First-principles data

r²SCAN predicts that ZrTiO4 [Pmma] (-4.5% biaxial strain in the (001) plane) has an E(ε) − E(0) of 46.11 meV atom⁻¹ and a mean in-plane stress σ∥ (positive = tensile) of -12.64 GPa.

rev-vdW-DF2 predicts that Co3InSnS2 [R-3m] (+3% biaxial strain in the (11-20) plane) has an E(ε) − E(0) of 16.85 meV atom⁻¹ and a mean in-plane stress σ∥ (positive = tensile) of 5.378 GPa.

GGA-PBEsol gives GaIn2PAs2 [P-4m2, #115] (+2% (001) biaxial strain, out-of-plane dimension fixed) an E(ε) − E(0) of 7.989 meV atom⁻¹ and a mean in-plane stress σ∥ (positive = tensile) of 2.507 GPa.

PET-OMat-S+D3(BJ) (machine-learned potential) predicts that In4SeS3 [Pm, #6] ([001], [010] shear strain component = +3.6%) has an E(ε) − E(0) of 1.600 meV atom⁻¹ and a τ of 0.612 GPa.